First-principles data

niobium mononitride (NbN) [P-6m2, hexagonal], iron-for-nitrogen substitution; PBEsol on r2SCAN geometries; magnetic moment of Fe 0 μB